Computed values

W (110), bare, reaction Hf(MeCp)2Me(OMe) → C14H19HfO* + H* (by C-H scission; Hf(MeCp)2Me(OMe) = methoxo(methyl)bis(methylcyclopentadienyl)hafnium) at a full inhibitor layer of ethanol (bound by EtOH → C2H5O* + ½ H2; 6.7 per nm²), less one molecule per cell,, 1.48 nm² cell
functional: optB88-vdW//r2SCAN+rVV10
remark: not checked against measurements; the reference layer relaxed to a lower form
TS energy relative to separated reactants: 1.46 eV
activation energy E_a referenced to the adsorbed state: 2.31 eV
increase in TS energy caused by the inhibitor, relative to the uninhibited surface, each at its best site: 3.70 eV